First-principles data

FeRu(BO3)2 (R-3) was studied in PBEsol+U (remark: without LO-TO splitting), where its highest optical phonon frequency at Γ equals 1204 cm^-1. Within r²SCAN+rVV10, rhombohedral magnesium cyanamide (R-3m, no. 166) (remark: without LO-TO splitting) is found to have a highest optical phonon frequency at Γ of 2143 cm^-1.